Formula & Symmetry & Case & Theory & Remark & Result \\
\hline
rutile SnO2 & P42/mnm & F on O's site next to In on Sn's site, in its lowest form at each charge & HSEsol & not checked against measurements & relaxation volume for q = +1, E$_{F}$ at the VBM 5.2 Å3; relaxation volume ΔV$_{rel}$ of the +1 charge state, Fermi energy at the conduction band edge 13.8 Å3 \\
GaN & - & Fe$_{Ga}$–Be$_{Ga}$, in its lowest form at each charge & DD-r²SCAN & not checked against measurements & relaxation volume for q = -1, E$_{F}$ at the VBM -5.5 Å3; relaxation volume ΔV$_{rel}$ of the -1 charge state, Fermi energy at the conduction band edge -11.6 Å3; dΔE_f/dε for (001) in-plane biaxial strain (positive in tension), q = -1, ε$_{F}$ = 0 at the VBM 134 meV/%; rate of change of the formation energy with uniaxial-stress tensile strain along [100], q = -1, Fermi energy at the valence band edge, lowest value over orientations 44 meV/%; max. dE_f/dε over orientations (uniaxial stress ∥ [100], tensile ε > 0, q = -1, E$_{F}$ = E$_{VBM}$) 47 meV/% \\
monoclinic Ga$_{2}$O$_{3}$ & - & Si$_{Ga}$–Ca$_{Ga}$, in its lowest form at each charge & HSEsol & not checked against measurements & V$_{rel}$ (q = 0) 7.3 Å3; strain derivative of the formation energy in charge state 0 under tensile biaxial strain in the (001) plane -163 meV/%; slope of defect formation energy vs. axial tensile strain, uniaxial stress in the [100] direction, q = 0 -46 meV/% \\
low quartz (SiO$_{2}$) & - & Ga$_{Si}$–Al$_{Si}$, in its lowest form at each charge & HSE & the pair may not be bound; not checked against measurements & relaxation volume for q = -2, E$_{F}$ at the VBM 16.2 Å3; relaxation volume ΔV$_{rel}$ of the -2 charge state, Fermi energy at the conduction band edge -17.5 Å3; dΔE_f/dε for (001) in-plane biaxial strain (positive in tension), q = -2, ε$_{F}$ = 0 at the VBM -75 meV/%; rate of change of the formation energy with uniaxial-stress tensile strain along [100], q = -2, Fermi energy at the valence band edge, lowest value over orientations -49 meV/%; max. dE_f/dε over orientations (uniaxial stress ∥ [100], tensile ε > 0, q = -2, E$_{F}$ = E$_{VBM}$) -27 meV/% \\
zircon-type HfSiO$_{4}$ & - & B$_{Si}$–Al$_{Si}$, in its lowest form at each charge & HSE & not checked against measurements & relaxation volume for q = -1, E$_{F}$ at the VBM -0.7 Å3; relaxation volume ΔV$_{rel}$ of the -1 charge state, Fermi energy at the conduction band edge -4.6 Å3 \\
α-Al$_{2}$O$_{3}$ & R$\bar{3}$c & Si$_{Al}$–La$_{Al}$, in its lowest form at each charge & HSE & the pair may not be bound; not checked against measurements & relaxation volume for q = +2, E$_{F}$ at the VBM 15.9 Å3; relaxation volume ΔV$_{rel}$ of the +2 charge state, Fermi energy at the conduction band edge 32.4 Å3 \\
beta-SiC & - & point defect Pd$_{i}$, in the lowest form on its migration path & r²SCAN & not checked against measurements & relaxation volume for q = +1, E$_{F}$ at the VBM 19.1 Å3; relaxation volume ΔV$_{rel}$ of the +1 charge state, Fermi energy at the conduction band edge 18.6 Å3 \\